Computed values

ZrC (zirconium carbide) in Fm-3m, Sn interstitial defect | DFT-r2SCAN (remark: not checked against measurements; it pushes an atom of C off its site) | solution energy (against bulk Sn): 8.61 eV